| formula | space group | method | result |
|---|---|---|---|
| CsBeUN$_3$ | P2$_1$/m | r2SCAN | electrons per atom (filled shells, Cs 5p) 5.9; band centre from the valence band top (filled shells, Cs 5p) -8.47 eV; electrons per atom (filled shells, U 6d) 2.0; band centre from the valence band top (filled shells, U 6d) -3.01 eV; electrons per atom (filled shells, U 5f) 2.6; band centre from the valence band top (filled shells, U 5f) -1.41 eV |
| Ca$_3$AuSn$_3$Ge$_2$ | P-62m | r2SCAN | absorption of a small sphere in water (400 to 700 nm) 14 μm²/μm³; absorption of a small sphere in water (700 to 1350 nm) 6.0 μm²/μm³ |
| Na$_3$Ca$_2$EuBiSb$_2$ | Amm2 | r²SCAN+rVV10 | other spins edge below the valence band top 0.65 eV; other spins edge above the conduction band bottom 0.25 eV |
| ZnMoF$_6$ | R-3 | r²SCAN+U shifted to the HSE06 gap | refractive index at long wavelengths 1.61; electronic permittivity 2.60; refractive index at 589 nm 1.64; birefringence at long wavelengths 0.017; birefringence at 589 nm 0.024; onset of direct absorption at 1 per μm 4.53 eV |
| ZnWN$_2$ | P6$_3$/mmc | r2SCAN | electron mass (in the ab plane) 0.55 m_e; electron mass (along c) 0.37 m_e |
| K$_4$LiReO$_6$ | C2/m | r2SCAN | field gradient Vzz (Li) 0.35 ×10²¹ V/m²; field gradient's asymmetry (Li) 0.27; quadrupole coupling size (Li) 0.343 MHz; highest NQR line (Li) 0.174 MHz; field gradient Vzz (Re) -19.3 ×10²¹ V/m²; field gradient's asymmetry (Re) 0.59 |
| Er3Rh3Ga8 | Immm | r2SCAN | absorption of a small sphere in water (400 to 700 nm) 13 μm²/μm³; absorption of a small sphere in water (700 to 1350 nm) 5.6 μm²/μm³ |
| Na$_3$CrPu$_2$Te$_6$ | C2/m | r²SCAN+rVV10 | other spins edge below the valence band top 0.81 eV; other spins edge above the conduction band bottom 1.22 eV |
| CaMnCoC$_2$ | I-4m2 | r2SCAN | colour CIELAB (L*) 68; colour CIELAB (a*) 0.00; colour CIELAB (b*) 0.00; colour CIELAB (C*) 1 |
| Y2Zr2O5Se2 | I4/mmm | r2SCAN | nearest neighbours (Zr–O) 1.96 Å; nearest neighbours (Y–O) 2.50 Å; nearest neighbours (Y–Se) 2.97 Å |
| Cs$_2$MnCl$_5$ | I4mm | r²SCAN+U+rVV10 | energy above hull 25 meV/atom; density 3.17 g/cm³ |
| AgScO$_2$ | P6$_3$/mmc | r2SCAN | mean electron effective mass 0.63 m_e |
| Mg$_2$Pd$_2$Au$_7$ | Immm | r2SCAN | quadrupole coupling size (Pd) 62.6 MHz; highest NQR line (Pd) 17.8 MHz |
| Ba2PdGe3 | Fmmm | r2SCAN | colour CIELAB (L*) 67; colour CIELAB (a*) 0.00; colour CIELAB (b*) -4; colour CIELAB (C*) 4 |
| Sr4Pt2Cu | R-3m | r2SCAN | bulk modulus 40 GPa |
| Zr5Cr | P4/mmm | r2SCAN | largest spin moment within a sphere 3.65 μB |